Relaxed structures from a DFT study of the etch step *Hf + *OH + HF(g) + H2O(g) → *Hf-F + H2O(g) + H2O(g) (HF turning OH into H2O, with H2O as the proton's relay) on amorphous HfO2 with 6.7 OH per nm²

They can include metastable forms and reference structures, such as a clean host or a free molecule. Learned potentials proposed many of the starting structures, and made any amorphous part.

A slab (FH13Hf28O62), relaxed in r2SCAN+rVV10 with the first 49 atoms held:
104
Lattice="11.0452 0 0 -0.3012 10.8186 0 0 0 30" pbc="T T F"
H 3.936 6.808 6
O 4.147 7.473 6.655
H 0.503 1.544 7.021
H 2.618 3.776 7.005
O 1.034 0.885 7.479
O 1.971 3.436 7.627
H 6.892 8.544 7.691
O 1.544 9.102 7.87
O 9.528 8.735 8.066
Hf 3.057 7.979 8.209
H 4.377 10.627 8.22
O 2.018 6.307 8.3
O 4.565 9.685 8.312
O 6.901 8.257 8.61
Hf -0.088 9.996 8.559
O 10.165 4.413 8.75
Hf 2.333 1.742 8.914
O 4.261 1.958 8.916
Hf 1.026 4.792 8.981
H 6.879 6.044 8.958
O 9.872 0.572 9.287
O 6.962 5.309 9.578
O 7.571 2.533 9.751
Hf 8.725 8.243 9.782
O 1.72 0.124 9.932
Hf 5.617 9.168 10.042
O 1.548 3.061 10.13
Hf 8.717 4.309 10.109
O 3.958 7.954 10.117
Hf 5.618 2.347 10.356
O 9.403 6.454 10.389
O 10.53 9.066 10.431
O 5.564 0.263 10.567
Hf 8.797 1.012 10.78
O 7.66 9.826 10.836
O 0.983 5.385 10.872
O 5.046 4.194 10.951
O 6.887 7.56 10.973
O 9.74 2.813 11.216
Hf 6.206 5.764 11.69
O 1.466 8.172 11.661
Hf 0.733 10.249 11.7
Hf -0.152 6.857 11.828
Hf 0.517 3.438 11.92
O 7.726 4.499 11.956
O 4.279 2.079 12.061
O 6.846 1.814 12.203
Hf 3.387 7.977 12.179
O 5.192 9.052 12.168
O 9.956 0.162 12.263
O 0.979 1.476 12.338
O 4.173 6.112 12.328
O 2.798 10.177 12.549
Hf 5.153 0.3 12.636
O 10.297 5.037 12.595
Hf 7.384 8.696 12.744
Hf 4.026 4.005 12.767
O 9.408 8.09 12.791
O 2.089 3.866 13.159
O 6.736 6.884 13.468
O 6.69 10.458 13.488
Hf 7.479 3.125 13.612
O 5.772 4.245 13.614
O 0.452 9.902 13.729
O 0.395 6.868 13.915
Hf 10.788 1.06 13.989
O -0.073 3.152 14.228
O 3.021 8.108 14.241
O 8.859 1.724 14.261
O 4.432 0.154 14.533
Hf 10.226 5.151 14.58
O 8.28 4.7 14.805
Hf 10.159 8.594 14.751
O 7.942 8.762 14.833
Hf 2.251 10.085 14.761
H 5.794 4.888 14.92
O 3.204 5.193 15.005
Hf 7.913 0.127 15.14
O 1.57 1.222 15.07
O 6.563 1.862 15.091
Hf 1.858 3.32 15.159
O 3.898 2.852 15.303
Hf 7.427 6.695 15.378
Hf 1.931 6.8 15.369
O 9.63 10.517 15.391
O 9.466 6.837 15.615
O 0.75 5.047 15.816
O 5.874 5.33 15.842
O 0.999 8.614 15.86
Hf 4.935 1.322 16.097
O 3.116 10.677 16.71
O 6.248 10.698 16.709
Hf 4.187 4.653 16.779
O 6.677 7.659 16.967
H 6.162 9.772 17.006
O 2.351 3.586 17.242
O 2.981 6.449 17.162
H 2.519 10.729 17.461
O 5.058 2.809 17.596
H 1.678 4.155 17.632
H 6.164 7.151 17.608
H 3.132 6.926 17.981
H 5.558 2.947 18.404
F 4.947 5.374 18.452

A slab (FH13Hf28O62), relaxed in r2SCAN+rVV10 with the first 49 atoms held:
104
Lattice="11.0452 0 0 -0.3012 10.8186 0 0 0 30" pbc="T T F"
H 3.936 6.808 6
O 4.147 7.473 6.655
H 0.503 1.544 7.021
H 2.618 3.776 7.005
O 1.034 0.885 7.479
O 1.971 3.436 7.627
H 6.892 8.544 7.691
O 1.544 9.102 7.87
O 9.528 8.735 8.066
Hf 3.057 7.979 8.209
H 4.377 10.627 8.22
O 2.018 6.307 8.3
O 4.565 9.685 8.312
O 6.901 8.257 8.61
Hf -0.088 9.996 8.559
O 10.165 4.413 8.75
Hf 2.333 1.742 8.914
O 4.261 1.958 8.916
Hf 1.026 4.792 8.981
H 6.879 6.044 8.958
O 9.872 0.572 9.287
O 6.962 5.309 9.578
O 7.571 2.533 9.751
Hf 8.725 8.243 9.782
O 1.72 0.124 9.932
Hf 5.617 9.168 10.042
O 1.548 3.061 10.13
Hf 8.717 4.309 10.109
O 3.958 7.954 10.117
Hf 5.618 2.347 10.356
O 9.403 6.454 10.389
O 10.53 9.066 10.431
O 5.564 0.263 10.567
Hf 8.797 1.012 10.78
O 7.66 9.826 10.836
O 0.983 5.385 10.872
O 5.046 4.194 10.951
O 6.887 7.56 10.973
O 9.74 2.813 11.216
Hf 6.206 5.764 11.69
O 1.466 8.172 11.661
Hf 0.733 10.249 11.7
Hf -0.152 6.857 11.828
Hf 0.517 3.438 11.92
O 7.726 4.499 11.956
O 4.279 2.079 12.061
O 6.846 1.814 12.203
Hf 3.387 7.977 12.179
O 5.192 9.052 12.168
O 9.96 0.169 12.261
O 0.987 1.482 12.341
O 4.177 6.117 12.334
Hf 5.157 0.299 12.636
O 10.291 5.04 12.591
O 2.793 10.184 12.55
Hf 7.387 8.694 12.746
Hf 4.031 3.99 12.786
O 9.408 8.099 12.801
O 2.082 3.919 13.153
O 6.759 6.878 13.466
O 6.703 10.461 13.481
Hf 7.481 3.133 13.599
O 5.79 4.275 13.598
O 0.449 9.908 13.728
O 0.396 6.867 13.914
Hf 10.789 1.065 13.988
O -0.068 3.156 14.214
O 3.015 8.116 14.242
O 8.86 1.734 14.27
O 4.456 0.104 14.535
Hf 10.238 5.152 14.576
O 8.285 4.713 14.811
Hf 10.161 8.603 14.758
Hf 2.25 10.087 14.759
H 5.747 4.949 14.89
O 7.918 8.754 14.857
O 3.209 5.229 15.033
Hf 7.904 0.141 15.139
O 1.564 1.228 15.071
O 6.55 1.873 15.054
O 3.892 2.849 15.139
Hf 1.869 3.332 15.142
Hf 7.452 6.668 15.37
Hf 1.927 6.802 15.369
O 9.616 10.52 15.387
O 9.483 6.837 15.613
O 0.751 5.041 15.819
O 5.844 5.393 15.807
O 0.989 8.629 15.857
Hf 4.9 1.377 16.041
O 3.108 10.727 16.705
O 6.245 10.794 16.732
Hf 4.197 4.736 16.836
F 6.864 7.484 17.06
H 6.108 9.927 17.134
O 2.395 3.57 17.217
O 2.931 6.49 17.191
H 2.792 0.019 17.434
O 5.036 2.843 17.541
H 1.702 4.108 17.618
H 3.024 6.965 18.018
H 5.563 3.004 18.327
O 5.034 5.391 18.501
H 5.564 6.191 18.552
